Computed values

| compound | symmetry | system | theory | remark | net spin moment of the cell [μB] | largest spin moment on one atom [μB] |
|---|---|---|---|---|---|---|
| rhombohedral Li16Nb2N8O | R-3 | Li-site Pb (next to 5 Li and 4 N), 1 out of 16 | DFT (PBE) | doubtful: the moment doesn't fit the electron count, so bands are partly filled on this k-mesh | 0.875 | 0.136 |